Relaxed structures from a DFT study of As on B's site at the coherent twin boundary on (111) in BP (F-43m); a rotation twin

They can include metastable forms, forms that only their symmetry keeps from distorting, and reference structures, such as a clean host or a free molecule. Many lattices were held, and may come from another functional. Learned potentials proposed many of the starting structures, and made any amorphous part.

A periodic cell with the fault and a point defect at one site (1 As, 167 B and 168 P atoms), relaxed in r2SCAN:
336
Lattice="9.6139 -5.5506 0 0 11.1011 0 0 0 36.678" pbc="T T T"
P 4.806 -2.774 1.931
P 8.011 -2.775 1.931
P -0.001 0.001 1.932
P 3.204 0.001 1.932
P 6.409 0.001 1.932
P 1.602 2.776 1.932
P 4.806 2.776 1.932
P 8.01 2.776 1.931
P 0 5.551 1.931
P 3.204 5.551 1.932
P 6.408 5.551 1.931
P 1.602 8.327 1.931
B 6.409 -3.7 2.581
B 1.602 -0.924 2.585
B 4.806 -0.924 2.585
B 8.011 -0.925 2.584
B -0.001 1.851 2.585
B 3.204 1.851 2.586
B 6.408 1.851 2.585
B 1.602 4.626 2.585
B 4.806 4.626 2.585
B 8.011 4.626 2.584
B -0.001 7.401 2.581
B 3.204 7.402 2.584
P 6.408 -3.7 4.539
P 9.612 -3.7 4.546
P 1.601 -0.925 4.546
P 4.806 -0.925 4.546
P 8.011 -0.925 4.544
P 3.203 1.85 4.547
P 6.408 1.851 4.546
P 9.613 1.85 4.539
P 1.601 4.626 4.546
P 4.806 4.626 4.546
P 8.009 4.625 4.544
P 3.203 7.402 4.544
B 6.409 -1.852 5.195
B 3.203 -1.85 5.198
B 9.613 -1.85 5.199
B 1.601 0.925 5.2
B 4.806 0.925 5.201
B 8.013 0.926 5.195
B 3.203 3.701 5.2
B 6.408 3.701 5.199
B 9.612 3.698 5.195
B 1.599 6.478 5.195
B 4.807 6.478 5.195
B 8.008 6.477 5.195
P 6.41 -1.855 7.153
P 9.612 -1.85 7.159
P 1.597 0.924 7.161
P 4.808 0.923 7.161
P 8.015 0.925 7.153
P 3.203 3.704 7.161
P 6.408 3.701 7.16
P 9.609 3.696 7.153
P 1.598 6.481 7.153
P 4.807 6.48 7.153
P 8.005 6.475 7.153
P 3.203 9.251 7.159
B 4.806 -2.773 7.814
B 8.011 -2.777 7.814
B 3.203 -0.001 7.815
B 6.42 -0.007 7.799
B 1.599 2.776 7.815
B 4.806 2.776 7.816
B 8.008 2.773 7.814
B 9.6 5.544 7.8
B 0.001 5.551 7.814
B 3.203 5.565 7.799
B 6.405 5.551 7.814
B 1.599 8.328 7.814
P 4.809 -2.774 9.801
P 8.01 -2.779 9.801
P 3.203 -0.002 9.801
P 6.429 -0.012 9.774
P 1.599 2.777 9.801
P 4.806 2.776 9.802
P 8.01 2.772 9.801
P 9.591 5.538 9.775
P 0.002 5.553 9.801
P 3.203 5.576 9.774
P 6.405 5.553 9.801
P 1.597 8.328 9.801
B 1.576 0.911 10.416
B 4.831 0.91 10.415
B 3.202 3.73 10.415
B 6.412 -1.855 10.46
B 9.61 -1.848 10.464
B 8.016 0.924 10.461
B 6.409 3.702 10.464
B 9.608 3.696 10.461
B 1.599 6.482 10.46
B 4.807 6.482 10.461
B 8.004 6.474 10.461
B 3.203 9.249 10.464
P 1.344 0.777 12.327
P 5.075 0.765 12.323
P 3.199 4.013 12.323
P 6.43 -1.874 12.426
P 9.61 -1.848 12.428
P 8.041 0.919 12.427
P 6.409 3.701 12.427
P 9.593 3.679 12.426
P 1.593 6.508 12.426
P 4.816 6.504 12.427
P 7.982 6.47 12.426
P 3.204 9.248 12.428
B 6.411 -3.7 13.086
B 9.557 -3.695 13.088
B 4.833 -0.979 13.089
B 8.013 -0.927 13.086
As 3.21 1.853 13.077
B 6.467 1.854 13.088
B 8.008 4.624 13.085
B 1.567 4.677 13.088
B 4.837 4.674 13.088
B 0.001 7.403 13.086
B 3.204 7.404 13.086
B 1.577 10.125 13.088
P 6.41 -3.7 15.051
P 9.608 -3.7 15.053
P 4.811 -0.931 15.053
P 8.016 -0.925 15.051
P 6.416 1.851 15.053
P 1.599 4.633 15.053
P 4.81 4.632 15.053
P 8.009 4.625 15.05
P 0 7.403 15.051
P 3.206 7.406 15.051
P 1.599 10.172 15.053
P 3.206 1.851 15.363
B 9.612 -5.551 15.707
B 4.809 -2.778 15.709
B 8.01 -2.774 15.708
B 3.206 -0.039 15.747
B 6.413 0 15.707
B 9.612 0.004 15.709
B 1.569 2.797 15.747
B 4.842 2.796 15.747
B 8.015 2.777 15.708
B 3.206 5.555 15.707
B 6.411 5.554 15.709
B 1.603 8.325 15.709
P 4.81 -2.776 17.674
P 8.011 -2.773 17.674
P 0 0 17.671
P 3.207 -0.018 17.701
P 6.413 0 17.672
P 1.587 2.787 17.7
P 4.826 2.786 17.7
P 8.016 2.778 17.674
P 0 5.554 17.674
P 3.206 5.555 17.671
P 6.413 5.554 17.674
P 1.604 8.325 17.674
B 8.014 -4.623 18.326
B 6.41 -1.849 18.326
B 9.602 -1.84 18.344
B 1.6 0.924 18.33
B 4.813 0.924 18.33
B 8.013 0.928 18.326
B 3.206 3.707 18.33
B 6.425 3.71 18.344
B 1.604 6.477 18.326
B 4.809 6.477 18.326
B 3.207 9.236 18.344
B 0.003 9.253 18.326
P 8.014 -4.624 20.289
P 6.411 -1.848 20.289
P 9.61 -1.845 20.298
P 1.603 0.925 20.292
P 4.811 0.925 20.292
P 8.014 0.927 20.289
P 3.207 3.705 20.292
P 6.418 3.706 20.299
P 1.605 6.477 20.289
P 4.81 6.477 20.289
P 3.207 9.245 20.299
P 0.003 9.253 20.289
B 6.412 -3.699 20.942
B 1.605 -0.925 20.945
B 4.809 -0.925 20.945
B 8.01 -0.922 20.948
B 0 1.852 20.945
B 3.207 1.852 20.942
B 6.413 1.853 20.945
B 1.603 4.628 20.945
B 4.811 4.628 20.945
B 8.018 4.629 20.948
B 0.002 7.402 20.942
B 3.207 7.398 20.948
P 6.412 -3.699 22.903
P 1.605 -0.924 22.905
P 4.809 -0.924 22.905
P 8.012 -0.922 22.907
P 0.002 1.852 22.905
P 3.207 1.852 22.903
P 6.412 1.852 22.905
P 1.604 4.627 22.905
P 4.81 4.627 22.905
P 8.016 4.628 22.907
P 0.002 7.402 22.903
P 3.207 7.4 22.907
B 4.809 -2.775 23.558
B 8.013 -2.774 23.558
B 0.003 0.002 23.56
B 3.207 0.001 23.557
B 6.41 0.002 23.56
B 1.604 2.777 23.557
B 4.809 2.777 23.557
B 8.014 2.777 23.558
B 0.002 5.552 23.558
B 3.207 5.551 23.56
B 6.412 5.552 23.558
B 1.605 8.326 23.558
P 4.809 -2.775 25.517
P 8.013 -2.774 25.517
P 0.003 0.002 25.518
P 3.207 0.001 25.517
P 6.411 0.001 25.518
P 1.604 2.777 25.517
P 4.809 2.776 25.517
P 8.014 2.777 25.517
P 0.002 5.552 25.517
P 3.207 5.551 25.518
P 6.412 5.552 25.517
P 1.604 8.327 25.517
B 8.014 -4.624 26.172
B 3.207 -1.849 26.171
B 6.411 -1.849 26.171
B 1.605 0.927 26.172
B 4.808 0.926 26.172
B 8.013 0.926 26.171
B 0.002 3.702 26.171
B 3.207 3.701 26.172
B 6.411 3.701 26.171
B 1.604 6.477 26.172
B 4.809 6.476 26.172
B 0.002 9.252 26.171
P 8.013 -4.625 28.155
P 3.206 -1.849 28.155
P 6.411 -1.85 28.155
P 1.604 0.926 28.155
P 4.808 0.926 28.155
P 8.013 0.926 28.155
P 0.002 3.701 28.155
P 3.206 3.701 28.155
P 6.411 3.701 28.155
P 1.604 6.476 28.155
P 4.808 6.476 28.155
P 0.002 9.252 28.155
B 4.809 -2.775 28.813
B 8.013 -2.775 28.813
B 0.002 0.001 28.813
B 3.206 0.001 28.813
B 6.411 0.001 28.813
B 1.604 2.776 28.813
B 4.808 2.776 28.813
B 8.013 2.776 28.813
B 0.001 5.551 28.813
B 3.206 5.551 28.813
B 6.411 5.551 28.813
B 1.604 8.327 28.813
P 4.808 -2.775 30.771
P 8.013 -2.775 30.771
P 0.001 0.001 30.77
P 3.206 0.001 30.771
P 6.41 0.001 30.77
P 1.603 2.776 30.771
P 4.808 2.776 30.771
P 8.012 2.776 30.77
P 0.001 5.551 30.77
P 3.206 5.551 30.77
P 6.41 5.551 30.771
P 1.603 8.327 30.77
B 6.41 -3.7 31.423
B 1.603 -0.924 31.423
B 4.808 -0.924 31.423
B 8.013 -0.925 31.423
B 0.001 1.851 31.423
B 3.206 1.851 31.423
B 6.41 1.851 31.423
B 1.603 4.626 31.423
B 4.808 4.626 31.423
B 8.013 4.626 31.423
B 0.001 7.401 31.423
B 3.206 7.402 31.423
P 6.41 -3.7 33.383
P 1.603 -0.924 33.383
P 4.808 -0.924 33.383
P 8.012 -0.925 33.383
P 0.001 1.851 33.383
P 3.205 1.851 33.383
P 6.41 1.851 33.383
P 1.603 4.626 33.383
P 4.808 4.626 33.383
P 8.012 4.626 33.383
P 0 7.401 33.383
P 3.205 7.402 33.383
B 8.012 -4.625 34.036
B 3.205 -1.849 34.036
B 6.41 -1.85 34.036
B 1.603 0.926 34.036
B 4.808 0.926 34.036
B 8.012 0.926 34.036
B 0.001 3.701 34.036
B 3.205 3.701 34.036
B 6.41 3.701 34.036
B 1.603 6.476 34.036
B 4.807 6.477 34.036
B 0.001 9.252 34.036
P 8.012 -4.625 35.996
P 3.205 -1.849 35.996
P 6.409 -1.85 35.996
P 1.602 0.926 35.997
P 4.807 0.926 35.997
P 8.011 0.925 35.996
P 0 3.701 35.996
P 3.205 3.701 35.997
P 6.409 3.701 35.996
P 1.602 6.476 35.996
P 4.807 6.476 35.996
P 0 9.252 35.996
B 4.807 -2.774 36.649
B 8.012 -2.775 36.649
B 0 0.001 36.649
B 3.205 0.001 36.65
B 6.409 0.001 36.649
B 1.603 2.776 36.65
B 4.807 2.776 36.65
B 8.011 2.776 36.649
B 0 5.551 36.649
B 3.205 5.551 36.649
B 6.409 5.551 36.649
B 1.603 8.327 36.649

A periodic cell with the fault and a point defect at one site (1 As, 167 B and 168 P atoms), relaxed in r2SCAN:
336
Lattice="9.6139 -5.5506 0 0 11.1011 0 0 0 36.678" pbc="T T T"
P 8.011 -2.776 1.933
P 3.204 -0.001 1.933
P 6.409 -0.001 1.932
P 1.602 2.774 1.933
P 4.806 2.774 1.932
P 8.011 2.774 1.933
P 0 5.55 1.932
P 3.204 5.55 1.932
P 6.409 5.55 1.933
P 1.602 8.325 1.933
P 4.807 8.325 1.932
P 0 11.1 1.933
B 1.602 -0.926 2.585
B 4.807 -0.926 2.585
B 8.011 -0.926 2.585
B 0 1.849 2.585
B 3.204 1.849 2.585
B 6.409 1.849 2.585
B 1.602 4.625 2.585
B 4.806 4.624 2.585
B 8.011 4.625 2.585
B 0 7.4 2.585
B 3.204 7.4 2.585
B 6.409 7.4 2.585
P 4.807 -0.927 4.545
P 8.011 -0.926 4.545
P -0.001 1.849 4.546
P 3.204 1.849 4.546
P 6.408 1.849 4.545
P 1.601 4.625 4.545
P 4.806 4.624 4.545
P 8.011 4.624 4.546
P -0.001 7.4 4.546
P 3.204 7.399 4.545
P 6.409 7.399 4.546
P 1.602 10.175 4.546
B 6.409 -1.851 5.197
B 1.601 0.924 5.199
B 4.806 0.923 5.197
B 8.01 0.924 5.197
B -0.001 3.699 5.198
B 3.203 3.699 5.197
B 6.408 3.699 5.198
B 1.602 6.475 5.197
B 4.806 6.474 5.197
B 8.011 6.474 5.199
B 3.204 9.25 5.198
B -0.001 9.25 5.199
P 6.409 -1.852 7.156
P 9.613 -1.851 7.157
P 1.601 0.923 7.158
P 4.805 0.922 7.156
P 8.009 0.924 7.156
P 3.202 3.699 7.156
P 6.407 3.698 7.157
P 9.613 3.699 7.158
P 1.602 6.475 7.156
P 4.806 6.473 7.156
P 8.011 6.474 7.158
P 3.205 9.249 7.157
B 8.011 -2.777 7.811
B 3.204 -0.002 7.811
B 6.408 -0.002 7.813
B 9.613 0.002 7.808
B 1.601 2.774 7.811
B 4.803 2.772 7.808
B 8.01 2.774 7.811
B 3.204 5.549 7.813
B 6.408 5.548 7.811
B 1.602 8.324 7.811
B 4.809 8.322 7.808
B -0.001 11.099 7.815
P 8.011 -2.775 9.795
P 3.206 -0.005 9.795
P 6.408 -0.003 9.798
P 9.612 0.006 9.788
P 1.6 2.776 9.795
P 4.798 2.768 9.789
P 8.008 2.772 9.795
P 3.203 5.548 9.798
P 6.406 5.546 9.795
P 9.613 5.548 9.8
P 1.604 8.322 9.795
P 4.813 8.319 9.788
B 9.612 -1.839 10.439
B 6.396 3.691 10.439
B 3.215 9.241 10.439
B 6.409 -1.853 10.456
B 1.602 0.923 10.456
B 4.804 0.921 10.456
B 8.01 0.924 10.456
B 3.202 3.697 10.456
B 9.613 3.696 10.455
B 1.601 6.474 10.456
B 4.807 6.472 10.456
B 8.009 6.474 10.455
P 6.411 -1.851 12.417
P 9.613 -1.829 12.392
P 1.603 0.924 12.416
P 4.806 0.92 12.417
P 8.008 0.924 12.417
P 3.202 3.699 12.417
P 6.388 3.686 12.392
P 1.604 6.474 12.416
P 4.806 6.47 12.417
P 8.008 6.475 12.415
P -0.001 9.245 12.415
P 3.224 9.236 12.392
B 9.612 -3.674 13.025
B 7.987 4.609 13.024
B 1.626 10.158 13.025
B 4.811 -0.929 13.073
B 8.009 -0.923 13.072
B 3.206 1.849 13.075
B 6.405 1.844 13.072
B 1.603 4.628 13.073
B 4.801 4.622 13.072
B -0.001 7.396 13.075
B 3.207 7.394 13.072
B 6.406 7.399 13.075
P 9.61 -3.395 14.935
P 7.757 4.476 14.938
P 1.867 10.016 14.935
P 4.836 -0.933 15.041
P 8.002 -0.897 15.04
P 3.205 1.848 15.042
P 6.39 1.826 15.04
P 4.778 4.617 15.04
P 1.612 4.651 15.041
P 0 7.395 15.042
P 3.226 7.376 15.04
P 6.407 7.4 15.042
B 7.978 -2.729 15.703
As 0.005 0.001 15.697
B 3.261 0.001 15.703
B 6.411 -0.001 15.702
B 7.989 2.723 15.704
B 1.634 2.82 15.703
B 4.804 2.771 15.7
B 3.207 5.549 15.702
B 0 5.551 15.701
B 6.354 5.554 15.703
B 1.628 8.27 15.703
B 4.81 8.322 15.701
P 4.812 -2.778 17.666
P 8.009 -2.77 17.669
P 3.212 -0.002 17.669
P 6.41 -0.001 17.667
P 1.606 2.779 17.669
P 4.805 2.772 17.666
P 8.01 2.769 17.669
P 3.206 5.549 17.667
P 6.405 5.549 17.669
P 0.002 5.553 17.666
P 1.607 8.318 17.669
P 0.002 -0.001 17.986
B 3.209 -1.853 18.323
B 6.409 -1.849 18.325
B 4.811 0.924 18.324
B 8.012 0.922 18.324
B 0.001 3.702 18.323
B 3.208 3.701 18.325
B 6.408 3.698 18.323
B 1.605 6.471 18.325
B 4.807 6.474 18.324
B 7.979 -4.606 18.365
B 1.639 0.944 18.365
B 0.002 9.21 18.365
P 7.996 -4.616 20.318
P 3.209 -1.853 20.287
P 6.409 -1.849 20.29
P 1.622 0.934 20.318
P 4.811 0.925 20.29
P 8.014 0.922 20.29
P 0.002 3.702 20.287
P 3.209 3.701 20.29
P 6.409 3.698 20.287
P 1.605 6.472 20.29
P 4.807 6.476 20.29
P 0.003 9.23 20.317
B 1.609 -0.929 20.947
B 4.809 -0.925 20.942
B 8.013 -0.927 20.942
B 6.412 1.849 20.942
B 0.002 1.855 20.947
B 1.605 4.624 20.942
B 4.81 4.625 20.942
B 8.01 4.622 20.946
B 3.206 7.4 20.942
B 6.397 -3.692 20.961
B 3.221 1.857 20.961
B 0.003 7.383 20.961
P 6.405 -3.697 22.915
P 1.607 -0.927 22.908
P 4.809 -0.925 22.905
P 8.014 -0.926 22.905
P 0.002 1.852 22.908
P 3.214 1.854 22.915
P 6.412 1.85 22.905
P 1.605 4.624 22.905
P 4.81 4.625 22.905
P 8.012 4.624 22.908
P 0.003 7.393 22.914
P 3.207 7.4 22.905
B 4.805 -2.774 23.564
B 8.012 -2.775 23.56
B 0.002 -0.001 23.557
B 3.209 0 23.56
B 6.412 0 23.558
B 1.606 2.776 23.56
B 4.813 2.777 23.564
B 8.014 2.773 23.56
B 0.002 5.546 23.564
B 3.207 5.55 23.558
B 6.41 5.551 23.56
B 1.605 8.323 23.56
P 4.807 -2.775 25.521
P 8.013 -2.775 25.52
P 0.002 -0.001 25.518
P 3.207 -0.001 25.52
P 6.411 -0.001 25.518
P 1.605 2.775 25.52
P 4.811 2.776 25.521
P 8.014 2.774 25.52
P 0.002 5.547 25.521
P 3.207 5.55 25.518
P 6.411 5.55 25.52
P 1.605 8.325 25.52
B 8.013 -4.626 26.172
B 3.206 -1.85 26.175
B 6.411 -1.851 26.173
B 1.604 0.924 26.172
B 4.81 0.925 26.173
B 8.014 0.924 26.173
B 0.002 3.699 26.175
B 3.207 3.7 26.173
B 6.412 3.7 26.175
B 1.604 6.474 26.173
B 4.808 6.475 26.173
B 0.002 9.25 26.173
P 8.013 -4.626 28.157
P 3.206 -1.851 28.158
P 6.41 -1.851 28.157
P 1.604 0.924 28.156
P 4.809 0.924 28.157
P 8.013 0.924 28.157
P 0.001 3.699 28.158
P 3.206 3.7 28.157
P 6.411 3.7 28.158
P 1.604 6.474 28.157
P 4.808 6.475 28.157
P 0.001 9.25 28.157
B 4.808 -2.776 28.815
B 8.013 -2.776 28.815
B 0.001 -0.001 28.815
B 3.206 -0.001 28.815
B 6.411 -0.001 28.815
B 1.604 2.774 28.815
B 4.809 2.774 28.815
B 8.013 2.774 28.815
B 0.001 5.549 28.815
B 3.206 5.55 28.815
B 6.411 5.55 28.815
B 1.604 8.325 28.815
P 4.808 -2.776 30.772
P 8.012 -2.776 30.772
P 0.001 -0.001 30.772
P 3.205 -0.001 30.772
P 6.41 -0.001 30.772
P 1.603 2.774 30.772
P 4.808 2.774 30.772
P 8.013 2.774 30.773
P 0.001 5.55 30.772
P 3.205 5.55 30.772
P 6.41 5.55 30.772
P 1.603 8.325 30.772
B 6.41 -3.701 31.425
B 1.603 -0.926 31.425
B 4.808 -0.926 31.425
B 8.012 -0.926 31.425
B 0.001 1.849 31.425
B 3.205 1.849 31.425
B 6.41 1.849 31.425
B 1.603 4.624 31.425
B 4.808 4.625 31.425
B 8.012 4.624 31.425
B 0.001 7.4 31.425
B 3.205 7.4 31.425
P 6.41 -3.701 33.385
P 1.603 -0.926 33.385
P 4.807 -0.926 33.385
P 8.012 -0.926 33.385
P 0 1.849 33.385
P 3.205 1.849 33.385
P 6.41 1.849 33.385
P 1.603 4.625 33.385
P 4.807 4.625 33.385
P 8.012 4.625 33.385
P 0 7.4 33.385
P 3.205 7.4 33.385
B 8.012 -4.626 34.038
B 3.205 -1.851 34.037
B 6.41 -1.851 34.037
B 1.603 0.924 34.037
B 4.807 0.924 34.037
B 8.012 0.924 34.037
B 0 3.7 34.037
B 3.205 3.7 34.037
B 6.41 3.7 34.038
B 1.603 6.475 34.037
B 4.807 6.475 34.037
B 0 9.25 34.038
P 8.012 -4.626 35.998
P 3.205 -1.851 35.998
P 6.409 -1.851 35.998
P 1.602 0.924 35.998
P 4.807 0.924 35.998
P 8.012 0.924 35.997
P 0 3.7 35.998
P 3.205 3.7 35.998
P 6.409 3.699 35.998
P 1.602 6.475 35.998
P 4.807 6.475 35.998
P 0 9.25 35.998
B 4.807 -2.776 36.65
B 8.012 -2.776 36.65
B 0 -0.001 36.65
B 3.205 -0.001 36.65
B 6.409 -0.001 36.65
B 1.602 2.774 36.65
B 4.807 2.774 36.65
B 8.012 2.775 36.65
B 0 5.55 36.65
B 3.205 5.55 36.65
B 6.409 5.55 36.65
B 1.602 8.325 36.65

A periodic cell with the fault and a point defect at one site (1 As, 167 B and 168 P atoms), relaxed in r2SCAN:
336
Lattice="9.6139 -5.5506 0 0 11.1011 0 0 0 36.678" pbc="T T T"
P 8.007 -2.77 1.946
P 3.211 0 1.946
P 6.409 -0.001 1.944
P 9.613 -0.005 1.943
P 1.605 2.779 1.946
P 4.809 2.776 1.943
P 8.009 2.769 1.946
P 3.205 5.549 1.944
P 6.403 5.55 1.946
P 1.605 8.318 1.946
P 4.803 8.326 1.943
P -0.001 11.1 2.261
B 9.613 -3.662 2.642
B 4.808 -0.926 2.602
B 8.009 -0.923 2.602
B 6.407 1.847 2.602
B 3.206 1.851 2.601
B 1.603 4.626 2.602
B 4.804 4.624 2.602
B 7.976 4.604 2.643
B -0.001 7.397 2.6
B 3.206 7.397 2.602
B 6.406 7.401 2.6
B 1.636 10.154 2.642
P 9.612 -3.682 4.595
P 4.808 -0.927 4.567
P 8.01 -0.924 4.567
P 6.406 1.847 4.567
P 9.612 1.846 4.565
P 3.205 1.85 4.565
P 1.601 4.626 4.567
P 4.803 4.623 4.567
P 7.993 4.614 4.595
P 3.205 7.397 4.567
P 6.405 7.401 4.565
P 1.618 10.164 4.595
B 6.409 -1.851 5.219
B 9.612 -1.835 5.238
B 1.605 0.926 5.224
B 4.805 0.923 5.219
B 8.009 0.924 5.219
B 3.202 3.699 5.219
B 6.394 3.691 5.238
B 9.613 3.693 5.224
B 1.602 6.475 5.219
B 4.806 6.473 5.219
B 8.005 6.477 5.224
B 3.218 9.24 5.238
P 6.409 -1.852 7.181
P 9.613 -1.844 7.19
P 1.603 0.925 7.184
P 4.805 0.923 7.181
P 8.01 0.924 7.181
P 3.203 3.699 7.181
P 6.401 3.695 7.191
P 9.613 3.696 7.184
P 1.601 6.475 7.181
P 4.806 6.473 7.181
P 8.008 6.476 7.184
P 3.21 9.245 7.19
B 8.011 -2.774 7.838
B 3.205 -0.003 7.838
B 6.408 -0.001 7.835
B 9.613 0.003 7.841
B 1.601 2.776 7.838
B 4.802 2.772 7.842
B 8.009 2.773 7.838
B 3.204 5.549 7.835
B 6.407 5.548 7.838
B 9.613 5.549 7.835
B 1.603 8.324 7.838
B 4.81 8.322 7.841
P 8.011 -2.776 9.822
P 3.204 -0.001 9.821
P 6.408 -0.001 9.82
P 1.602 2.775 9.821
P 4.804 2.773 9.823
P 8.011 2.774 9.821
P 3.204 5.55 9.82
P 6.408 5.549 9.821
P -0.001 5.552 9.823
P 1.602 8.324 9.821
P 4.808 8.324 9.823
P -0.001 11.1 9.82
B 6.409 -1.851 10.48
B 1.602 0.924 10.478
B 4.806 0.923 10.48
B 8.01 0.925 10.48
B -0.001 3.7 10.479
B 3.203 3.7 10.48
B 6.408 3.699 10.479
B 1.602 6.475 10.48
B 4.806 6.474 10.48
B 8.011 6.475 10.478
B -0.001 9.25 10.478
B 3.205 9.249 10.479
P 8.011 -4.626 12.436
P 3.205 -1.851 12.437
P 6.409 -1.851 12.437
P 1.602 0.924 12.436
P 4.807 0.924 12.437
P 8.011 0.925 12.437
P 0 3.7 12.436
P 3.204 3.7 12.437
P 6.409 3.7 12.436
P 1.602 6.475 12.437
P 4.807 6.475 12.437
P 0 9.25 12.436
B 6.409 -3.701 13.089
B 1.602 -0.926 13.089
B 4.807 -0.926 13.089
B 8.012 -0.926 13.089
B 0 1.85 13.088
B 3.204 1.85 13.089
B 6.409 1.85 13.089
B 1.602 4.625 13.089
B 4.807 4.625 13.089
B 8.011 4.625 13.088
B 0 7.4 13.089
B 3.205 7.4 13.089
P 6.41 -3.701 15.049
P 1.603 -0.926 15.049
P 4.807 -0.926 15.049
P 8.012 -0.926 15.049
P 0 1.85 15.049
P 3.205 1.85 15.049
P 6.409 1.85 15.049
P 1.602 4.625 15.049
P 4.807 4.625 15.049
P 8.012 4.625 15.049
P 0 7.4 15.049
P 3.205 7.4 15.049
B 4.807 -2.776 15.702
B 8.012 -2.776 15.701
B 0 -0.001 15.701
B 3.205 -0.001 15.701
B 6.41 0 15.701
B 1.602 2.775 15.701
B 4.807 2.775 15.702
B 8.012 2.775 15.701
B 0 5.55 15.702
B 3.205 5.55 15.701
B 6.409 5.55 15.701
B 1.603 8.325 15.701
P 4.808 -2.775 17.662
P 8.012 -2.776 17.662
P 0.001 0 17.661
P 3.206 0 17.662
P 6.41 0 17.661
P 1.603 2.775 17.662
P 4.808 2.775 17.662
P 8.012 2.775 17.662
P 0.001 5.551 17.662
P 3.205 5.55 17.661
P 6.41 5.55 17.662
P 1.603 8.326 17.662
B 8.012 -4.626 18.314
B 3.205 -1.85 18.314
B 6.41 -1.85 18.314
B 1.603 0.925 18.314
B 4.808 0.925 18.314
B 8.012 0.925 18.314
B 0.001 3.7 18.314
B 3.205 3.7 18.314
B 6.41 3.7 18.314
B 1.603 6.476 18.314
B 4.808 6.475 18.314
B 0.001 9.251 18.314
P 8.013 -4.625 20.274
P 3.206 -1.85 20.274
P 6.411 -1.85 20.274
P 1.604 0.925 20.274
P 4.808 0.925 20.274
P 8.013 0.925 20.274
P 0.001 3.701 20.274
P 3.206 3.701 20.274
P 6.411 3.701 20.274
P 1.604 6.476 20.274
P 4.808 6.476 20.274
P 0.001 9.251 20.274
B 6.41 -3.7 20.926
B 1.604 -0.925 20.927
B 4.808 -0.925 20.927
B 8.013 -0.925 20.927
B 0.001 1.85 20.927
B 3.206 1.85 20.926
B 6.411 1.85 20.927
B 1.604 4.626 20.927
B 4.808 4.626 20.927
B 8.013 4.626 20.927
B 0.001 7.401 20.926
B 3.206 7.401 20.927
P 6.411 -3.7 22.886
P 1.604 -0.925 22.887
P 4.809 -0.924 22.887
P 8.013 -0.925 22.887
P 0.002 1.851 22.887
P 3.206 1.851 22.886
P 6.411 1.851 22.887
P 1.604 4.626 22.887
P 4.809 4.626 22.887
P 8.013 4.626 22.887
P 0.002 7.401 22.886
P 3.206 7.401 22.887
B 4.809 -2.775 23.539
B 8.013 -2.775 23.539
B 0.002 0 23.54
B 3.206 0.001 23.539
B 6.411 0.001 23.539
B 1.604 2.776 23.539
B 4.809 2.776 23.539
B 8.014 2.776 23.539
B 0.002 5.551 23.539
B 3.206 5.551 23.539
B 6.411 5.551 23.539
B 1.604 8.326 23.539
P 4.809 -2.774 25.498
P 8.014 -2.775 25.498
P 0.003 0.001 25.499
P 3.207 0.002 25.498
P 6.412 0.001 25.498
P 1.605 2.776 25.498
P 4.81 2.777 25.498
P 8.015 2.776 25.498
P 0.002 5.551 25.498
P 3.207 5.552 25.498
P 6.412 5.552 25.498
P 1.604 8.327 25.498
B 8.014 -4.625 26.153
B 3.206 -1.849 26.151
B 6.412 -1.849 26.153
B 1.605 0.926 26.153
B 4.81 0.926 26.153
B 8.014 0.926 26.153
B 0.002 3.7 26.15
B 3.207 3.702 26.153
B 6.413 3.702 26.151
B 1.605 6.476 26.153
B 4.809 6.477 26.153
B 0.003 9.252 26.153
P 8.014 -4.624 28.138
P 3.206 -1.848 28.133
P 6.411 -1.848 28.137
P 1.605 0.926 28.137
P 4.811 0.927 28.136
P 8.015 0.925 28.137
P 0.003 3.699 28.132
P 3.208 3.702 28.136
P 6.414 3.703 28.133
P 1.605 6.476 28.136
P 4.809 6.477 28.137
P 0.003 9.252 28.138
B 4.806 -2.772 28.79
B 8.015 -2.774 28.794
B 0.003 0.001 28.797
B 3.208 0.001 28.794
B 6.412 0.001 28.796
B 1.605 2.776 28.794
B 4.814 2.779 28.79
B 8.014 2.776 28.794
B 0.003 5.547 28.79
B 3.208 5.552 28.796
B 6.412 5.552 28.794
B 1.605 8.327 28.794
P 4.803 -2.77 30.745
P 4.817 2.781 30.746
P 0.003 5.543 30.745
P 8.012 -2.773 30.752
P 0.003 0.001 30.758
P 3.21 0.002 30.751
P 6.412 0.001 30.756
P 1.607 2.777 30.752
P 8.015 2.774 30.752
P 3.207 5.552 30.756
P 6.41 5.553 30.752
P 1.605 8.324 30.752
B 6.4 -3.692 31.389
B 1.607 -0.925 31.407
B 4.809 -0.923 31.408
B 8.014 -0.925 31.408
B 0.003 1.853 31.407
B 3.219 1.858 31.39
B 6.414 1.852 31.408
B 1.606 4.625 31.408
B 4.811 4.628 31.408
B 8.013 4.626 31.408
B 0.003 7.388 31.389
B 3.206 7.403 31.408
P 6.391 -3.688 33.345
P 3.227 1.863 33.346
P 0.003 7.378 33.345
P 1.608 -0.926 33.369
P 4.809 -0.922 33.371
P 8.012 -0.926 33.371
P 0.003 1.854 33.369
P 6.414 1.85 33.371
P 1.607 4.625 33.371
P 4.81 4.628 33.371
P 8.012 4.625 33.37
P 3.205 7.4 33.371
B 7.989 -4.61 33.979
B 3.209 -1.851 34.03
B 6.408 -1.846 34.026
B 1.629 0.94 33.979
B 4.814 0.927 34.027
B 8.012 0.921 34.027
B 0.002 3.703 34.03
B 3.21 3.705 34.027
B 6.41 3.7 34.03
B 1.606 6.471 34.026
B 4.804 6.477 34.027
B 0.003 9.222 33.979
P 7.748 -4.468 35.89
P 1.857 1.072 35.892
P 0.005 8.943 35.889
P 3.208 -1.851 35.998
P 6.389 -1.827 35.995
P 4.836 0.931 35.995
P 8.003 0.897 35.996
P 0.001 3.703 35.998
P 3.225 3.722 35.995
P 6.41 3.7 35.997
P 1.612 6.445 35.995
P 4.779 6.482 35.996
B 4.805 -2.773 36.656
B 7.987 -2.722 36.659
B 3.26 -0.005 36.659
B 6.408 -0.001 36.657
B 7.981 2.728 36.659
B 1.626 2.825 36.659
B 4.811 2.777 36.655
B 0.001 5.547 36.656
B 3.204 5.549 36.657
B 6.354 5.547 36.659
As 9.609 5.547 36.652
B 1.637 8.277 36.659
